| crystal | space group | system | theory | remark | result |
|---|---|---|---|---|---|
| gas-phase ion-pair formation e⁻ + Ni(OH)(dmap) → Ni(OH)⁻ + dmap⁺ (rearranged) + e⁻ | - | dmap: 1-dimethylamino-2-propoxo | PBE0-D3(BJ)//ωB97X-D3(BJ) | not checked against measurements; a ground state's spin is unsure | thermochemical onset at 0 K 7.70 eV |
| cubic magnesium zinc selenide MgZn₃Se₄ | P4̄3m | N interstitial defect, alloy with an ordered atomic arrangement | DFT-r2SCAN | - | Q_Bader(N), q = +1 -1.13 e; Q_Bader(N), q = 0 -1.13 e; Q_Bader(N), q = -1 -1.43 e |